Task: estimate the DFT-r2SCAN result for cubic W31Li (space group Fm-3m, #225).
Answer: near-Fermi-level density of states (DOS, window half-width ≈ 0.4 eV) 0.399 states/eV per atom

Task: estimate the DFT-r2SCAN result for In substituting for Al in A15 Mo3Al (space group Pm-3n) (6.25% In).
Answer: near-Fermi-level density of states (DOS, window half-width ≈ 0.4 eV) 0.439 states/eV per atom

Task: estimate the DFT-r2SCAN result for neutral palladium on the hafnium site (Pd_Hf) in tetragonal Pd9Hf2Mg (space group P4/mmm, #123) (24-atom cell).
Answer: near-Fermi-level density of states (DOS, window half-width ≈ 0.4 eV) 0.701 states/eV per atom

Q: What does DFT-PBEsol give for a vanadium substitutional on zirconium in tetragonal AgPdZr (space group P4/nmm, #129) (1 in 8)?
A: The near-Fermi-level density of states (DOS, window half-width ≈ 0.4 eV) is 0.587 states/eV per atom.

Q: What does DFT-PBEsol give for a neutral C vacancy in Ta3GaC2 (space group P63/mmc) (48-atom cell)?
A: The near-Fermi-level density of states (DOS, window half-width ≈ 0.4 eV) is 0.283 states/eV per atom.

Task: estimate the DFT-PBEsol result for a copper substitutional on palladium (Cu_Pd) (site 2 of 4) in tetragonal Au2Pd9Pt (space group P4/mmm, #123) (1 in 18).
Answer: near-Fermi-level density of states (DOS, window half-width ≈ 0.4 eV) 1.402 states/eV per atom

Task: estimate the DFT-PBEsol result for monoclinic InPdPt (space group C2/m, #12).
Answer: near-Fermi-level density of states (DOS, window half-width ≈ 0.4 eV) 0.371 states/eV per atom

Q: What does DFT-HSE06 give for an oxygen substitutional on nitrogen (O_N) in tetragonal PdBaN (space group P42/mmc, #131) (1 in 8)?
A: The near-Fermi-level density of states (DOS, window half-width ≈ 0.4 eV) is 0.365 states/eV per atom.

Task: estimate the DFT-HSE06 result for monoclinic Ag4TeSe3S2 (space group Cm, #8).
Answer: near-Fermi-level density of states (DOS, window half-width ≈ 0.4 eV) 0.391 states/eV per atom

Task: estimate the DFT-HSE06 result for cubic AgCoMo6 (space group Pm-3, #200).
Answer: near-Fermi-level density of states (DOS, window half-width ≈ 0.4 eV) 0.553 states/eV per atom, spin polarization near the Fermi level -2.47 % and highest spin moment of any atom 2.323 μ_B

Task: estimate the BEEF-vdW result for a neutral tantalum vacancy defect (Vac_Ta) in tetragonal ZnRhIrTa (space group I-4m2, #119) (32-atom cell).
Answer: near-Fermi-level density of states (DOS, window half-width ≈ 0.4 eV) 0.403 states/eV per atom

Task: estimate the DFT-PBEsol result for a manganese substitutional on vanadium (Mn_V) in B2 RuV (space group Pm-3m, #221) (25% Mn).
Answer: near-Fermi-level density of states (DOS, window half-width ≈ 0.4 eV) 1.198 states/eV per atom, spin polarization near the Fermi level -2.21 %, net spin magnetization integrated over the cell 3.406 μ_B and highest spin moment of any atom 3.071 μ_B

Q: What does v2-sregTM give for GaB4P5 (space group R3m) (remark: doubtful: the average over energy may be far from the value at the Fermi level itself, and can even change the other way)?
A: The near-Fermi-level density of states (DOS, window half-width ≈ 0.4 eV) is 0.079 states/eV per atom.

Q: What does HISS give for La2Au4Ga3Al (space group C222)?
A: The near-Fermi-level density of states (DOS, window half-width ≈ 0.4 eV) is 0.382 states/eV per atom.

Task: estimate the optB88-vdW result for a neutral aluminum vacancy defect (Vac_Al) (site 1 of 3) in triclinic Al3CaGe (space group P1, #1) (25-atom cell).
Answer: near-Fermi-level density of states (DOS, window half-width ≈ 0.4 eV) 0.395 states/eV per atom

Task: estimate the DFT-PBEsol result for a neutral strontium vacancy defect (Vac_Sr) in tetragonal InPd2SrSi (space group P4/nmm, #129) (30-atom cell).
Answer: near-Fermi-level density of states (DOS, window half-width ≈ 0.4 eV) 0.515 states/eV per atom

Q: What does DFT-HSE06 give for monoclinic ZnAgCr4Te5Se3 (space group Cm, #8)?
A: The near-Fermi-level density of states (DOS, window half-width ≈ 0.4 eV) is 0.223 states/eV per atom, the spin polarization near the Fermi level is 18.74 % and the highest spin moment of any atom is 3.282 μ_B.

Q: What does DFT-r2SCAN give for a zirconium substitutional on lanthanum (Zr_La) in cubic AlZnYLa (space group F-43m, #216) (1 in 8)?
A: The near-Fermi-level density of states (DOS, window half-width ≈ 0.4 eV) is 0.655 states/eV per atom.

Task: estimate the DFT-HSE06 result for a bismuth substitutional on silicon (Bi_Si) (site 1 of 3) in tetragonal Ni2VSi3 (space group P-4m2, #115) (16.7% Bi).
Answer: near-Fermi-level density of states (DOS, window half-width ≈ 0.4 eV) 0.305 states/eV per atom, spin polarization near the Fermi level 19.13 %, net spin magnetization integrated over the cell 4.076 μ_B and highest spin moment of any atom 1.891 μ_B

Task: estimate the r²SCAN+rVV10 result for a neutral zirconium vacancy defect (Vac_Zr) in trigonal AlCuZr (space group P31m, #157) (27-atom cell).
Answer: near-Fermi-level density of states (DOS, window half-width ≈ 0.4 eV) 0.539 states/eV per atom

Task: estimate the DFT-HSE06 result for a neutral gallium interstitial (Ga_i) in triclinic Ga2ZnBa8 (space group P-1, #2) (33-atom cell).
Answer: near-Fermi-level density of states (DOS, window half-width ≈ 0.4 eV) 0.804 states/eV per atom

Q: What does r²SCAN+D3(BJ) give for hexagonal MoWTa2P4 (space group P-6m2, #187)?
A: The near-Fermi-level density of states (DOS, window half-width ≈ 0.4 eV) is 0.409 states/eV per atom.

Q: What does DFT-HSE06 give for tetragonal AuSc2Mg (space group P4/mmm, #123)?
A: The near-Fermi-level density of states (DOS, window half-width ≈ 0.4 eV) is 0.345 states/eV per atom.

Q: What does rVV10 give for Sc5ZrSb6 (space group C2/m)?
A: The near-Fermi-level density of states (DOS, window half-width ≈ 0.4 eV) is 0.330 states/eV per atom.

Task: estimate the DFT-PBEsol result for hexagonal Ga3Pt2FeU3 (space group P-6, #174) (remark: doubtful).
Answer: near-Fermi-level density of states (DOS, window half-width ≈ 0.4 eV) 1.572 states/eV per atom, spin polarization near the Fermi level 54.90 %, highest spin moment of any atom 1.392 μ_B and energy of mixing ΔE_mix (reference states: UPtGa and UFeGa, both in space group P-62m) -22.49 meV atom⁻¹

Task: estimate the SG4 result for a neutral nickel vacancy defect (Vac_Ni) (site 1 of 4) in rhombohedral InNi8Sc3 (space group R3m, #160) (36-atom cell).
Answer: near-Fermi-level density of states (DOS, window half-width ≈ 0.4 eV) 0.837 states/eV per atom

Task: estimate the DFT-HSE06 result for a tellurium substitutional on selenium (Te_Se) (next to 1 In and 3 Sn) in rhombohedral Sn3In3Se8 (space group R-3m, #166) (1 in 16).
Answer: near-Fermi-level density of states (DOS, window half-width ≈ 0.4 eV) 0.319 states/eV per atom

Q: What does r²SCAN+rVV10 give for WCoRh (space group Imm2)?
A: The near-Fermi-level density of states (DOS, window half-width ≈ 0.4 eV) is 0.782 states/eV per atom, the spin polarization near the Fermi level is -39.34 % and the highest spin moment of any atom is 1.611 μ_B.

Task: estimate the BEEF-vdW result for L12 Ni3Ge (space group Pm-3m).
Answer: near-Fermi-level density of states (DOS, window half-width ≈ 0.4 eV) 0.702 states/eV per atom

Task: estimate the DFT-HSE06 result for Se substituting for S in Pd3In2S2 (space group R-3m) (1 in 8).
Answer: near-Fermi-level density of states (DOS, window half-width ≈ 0.4 eV) 0.326 states/eV per atom

Task: estimate the DFT-PBEsol result for a neutral tantalum interstitial (Ta_i) in trigonal Al2WTa5C4 (space group P-3m1, #164) (48-atom cell) (remark: doubtful: the cells may differ in a second way, such as a distortion that only some of them made, so their differences needn't come from the stated change).
Answer: near-Fermi-level density of states (DOS, window half-width ≈ 0.4 eV) 0.339 states/eV per atom

Task: estimate the MS1 result for a neutral antimony vacancy defect (Vac_Sb) in cubic Pd3Sb2S2 (space group I213, #199) (28-atom cell).
Answer: near-Fermi-level density of states (DOS, window half-width ≈ 0.4 eV) 0.296 states/eV per atom